Simulation summary

formula & case & theory & remark & transition-state energy referenced to the vapour-phase reactant [eV] \\
\hline
H transfer from adsorbed N$_2$H$_4$ to the surface, leaving adsorbed NH$_2$NH, on Rh(111) already bearing 1.9 MeCp ligands per square nanometer & 1.57 nm² cell & RPBE//rev-vdW-DF2 & any barrier to entering the layer is left out & 0.75 \\
the reaction HCHO* → HCO* + H* on Mo(110) precovered with 1.7 PhEt per nm² & 1.75 nm² cell, PhEt: ethylbenzene & r2SCAN+rVV10//rev-vdW-DF2 & the same calculation in rev-vdW-DF2 missed its lab check on clean surfaces' barriers; the search may have missed a lower arrangement of the layer; any barrier to entering the layer is left out & -2.24 \\